PBEsol gives Co4Ni6CuAg in #139 a net spin moment of 0.86 μ_B/atom.
LDA predicts that TaMnTe4 in #10 has a net spin moment of 0.57 μ_B/atom.
r²SCAN+rVV10 gives TiAu2 in #139 a net spin moment of 0.17 μ_B/atom.
rVV10 predicts that ZrVS4 in #8 has a net spin moment of 0.19 μ_B/atom.
optB88-vdW+SOC gives Ta3Mn2Fe in #123 a net spin moment of 0.10 μ_B/atom.
r²SCAN+rVV10 predicts that VFe4Pd in F-43m (on the lattice of NbFe4Pd) (remark: doubtful) has a net spin moment of 1.36 μ_B/atom.
LDA gives CeSH in #194 (in the CeSeH lattice) a net spin moment of 0.33 μ_B/atom.
r²SCAN+SOC predicts that Sc3Co2Ga in #123 has a net spin moment of 0.18 μ_B/atom.
r2SCAN gives Nb3W3Mo3Mn2Fe in #44 (remark: doubtful) a net spin moment of 0.11 μ_B/atom.
BEEF-vdW predicts that Co6CuRuAl4 in #107 has a net spin moment of 0.63 μ_B/atom.
PBEsol predicts that CoPt2Ni in #10 (under biaxial strain of +1.2% in the (001) plane) has a net spin moment of 0.80 μ_B/atom.
SCAN+rVV10 predicts that L12 Mn3Ge (-2.4% [001] uniaxial strain) has a net spin moment of 1.76 μ_B/atom. Experiment gives unstrained Mn3Ge (D0_22, I4/mmm) a saturation moment per atom of 0.23 μB (298 K, composition Mn3.4Ge).
r2SCAN gives MgMoCl6 in #148 a net spin moment of 0.25 μ_B/atom.
AM05 predicts that Co2PdPt5 in #139 (+2.4% [001] uniaxial strain, lateral dimensions fixed) has a net spin moment of 0.75 μ_B/atom.
r2SCAN gives MnCo3Ga2 in #10 a net spin moment of 0.94 μ_B/atom.
LDA gives AcCuF6 in #12 (at a pressure of 2.5 GPa) a net spin moment of 0.00 μ_B/atom.
PBE0 predicts that Ba2CrSbO6 in #225 (biaxially strained by +1.5% in the (111) plane, cell otherwise fixed) has a net spin moment of 0.30 μ_B/atom.
HSE06 predicts that MgTi2Cu3 in #123 (in the MgTi2Pd3 lattice) has a net spin moment of 0.47 μ_B/atom.
HSE06+D3(BJ) predicts that 2H-VS2 in P63/mmc has a net spin moment of 0.33 μ_B/atom.
WC gives TiFeNiAl in #216 (biaxially strained by +4.5% in the (001) plane, cell otherwise fixed) a net spin moment of 0.18 μ_B/atom.
PBEsol+SOC predicts that KSc2FeO6 in #148 (in the KLa2FeO6 lattice) has a net spin moment of 0.30 μ_B/atom.
LDA predicts that CrCu3 in #225 (remark: not the ground state) has a net spin moment of 0.81 μ_B/atom.
vdW-DF-C09 predicts that AuO2F6 in #2 has a net spin moment of 0.11 μ_B/atom.
PBEsol+SOC gives LaMn2AlGaC in #99 a net spin moment of 0.31 μ_B/atom.
PBEsol predicts that γ′-tetranickel nitride (under biaxial strain of -2.4% in the (001) plane) has a net spin moment of 0.25 μ_B/atom.
r2SCAN predicts that Fe5Ni in P4/mmm (remark: not the ground state) has a net spin moment of 2.41 μ_B/atom.
TM gives RbFeO6Cl in #149 a net spin moment of 0.22 μ_B/atom.
r²SCAN+rVV10 predicts that Cu2Sb-type manganese aluminum germanide in #129 has a net spin moment of 0.78 μ_B/atom. In the lab, it shows a saturation moment per atom of 0.567 μB (Cu2Sb type).
r2SCAN gives Eu3CaMg2 in P4/mmm a net spin moment of 3.84 μ_B/atom.
r²SCAN+SOC predicts that Co3Si in #221 (under biaxial strain of +1.5% in the (111) plane) (remark: doubtful: the run may have ended in a false, metastable or unconverged electronic or spin state) has a net spin moment of 0.92 μ_B/atom.
HSE06 predicts that KErTe2 in #166 has a net spin moment of 0.75 μ_B/atom.
r²SCAN+SOC predicts that MnRuNiAl in #216 has a net spin moment of 1.01 μ_B/atom.